First-principles data

* monoclinic Y2MgAg6 (C2/m): r2SCAN meta-GGA σ_abs/V for a small spherical nanoparticle in water at λ = 400–700 nm 22 μm²/μm³, σ_abs/V for a small spherical nanoparticle in water at λ = 700–1350 nm 7.6 μm²/μm³
* orthorhombic YHf2Cu4Si4 (Immm): r2SCAN meta-GGA unscreened Drude ħω_p 3.28 eV, unscreened plasma energy (minimum over polarisation directions) 2.71 eV, lowest volume plasmon energy Ep 17.11 eV, solar absorptance αs (opaque) 49 %, T_vis of a 10 nm film 21 %, hyperbolic window width 0.00 eV
* orthorhombic Mg8GaAl2 (Immm): r2SCAN meta-GGA resistivity × MFP, worst axis 15.6 ×10⁻¹⁶ Ω m²
* tetragonal Hf2IrSi2 (P4/mbm): r2SCAN meta-GGA bulk modulus 198 GPa
* KFeIrP2 (I-4m2), 193Ir Mössbauer spectrum: r2SCAN meta-GGA δ(Ir) relative to metallic Ir 0.31 mm/s
* orthorhombic ScCr2C2 (Fddd): r2SCAN meta-GGA unscreened Drude ħω_p 2.30 eV, unscreened plasma energy (minimum over polarisation directions) 1.81 eV, lowest volume plasmon energy Ep 15.07 eV, solar absorptance αs (opaque) 47 %, T_vis of a 10 nm film 30 %, hyperbolic window width 0.00 eV
* tetragonal MoPd6Ag (P4/mmm): r2SCAN meta-GGA imaginary dielectric function ε2 (interband only) at 0.5 eV 67, imaginary dielectric function ε2 (interband only) at 0.75 eV 61, imaginary dielectric function ε2 (interband only) at 1 eV 60, imaginary dielectric function ε2 (interband only) at 1.25 eV 54, imaginary dielectric function ε2 (interband only) at 1.5 eV 64, imaginary dielectric function ε2 (interband only) at 2 eV 38
* Y2Ru5SnB2 (P4/mbm): r2SCAN meta-GGA Sn 5p orbital occupancy per atom 2.7, DOS-weighted average of E − EF over occupied Sn 5p states -3.42 eV, B 2p orbital occupancy per atom 2.4, DOS-weighted average of E − EF over occupied B 2p states -3.56 eV
* RbTi2(PO4)3 (R-3c): HSE06 hybrid DFT calculated direct band gap 4.48 eV, calculated band gap with SOC 4.44 eV
* Ti6CBr12 (P-1): r2SCAN+U+rVV10 shifted to the HSE06 gap calculated excess of the optical onset over the energy gap 0.01 eV, threshold energy for direct absorption of 10 per micrometer 1.80 eV, α at 589 nm (direct transitions only) 0.77 per μm, ideal PCE at 0.5 μm absorber thickness (direct transitions only) 24.9 %
* tetragonal Mg9In2Bi (P4/mmm): r2SCAN meta-GGA resistivity × MFP, worst axis 14.3 ×10⁻¹⁶ Ω m²
* hexagonal TiAu3Al2 (P63/mmc): r2SCAN meta-GGA Drude plasma frequency 2.60 eV, Fermi-surface rms average of vF 3.04 ×10⁵ m/s, ρλ 24.6 ×10⁻¹⁶ Ω m², lowest plasma frequency ωp 2.25 eV, largest principal plasma frequency 2.75 eV, product of resistivity and electron mean free path along the most favourable axis 22.8 ×10⁻¹⁶ Ω m²